Simulation summary

According to GW (G0W0 from PBE), GeSi$_{3}$ (space group P3m1, trigonal) (+0.8% biaxial strain in the (0001) plane) has a computed band-gap energy of 0.83 eV.
According to GW (G0W0 from PBE), the gallium aluminum nitride GaAlN$_{2}$ (space group P3m1, trigonal) has a computed band-gap energy of 4.28 eV.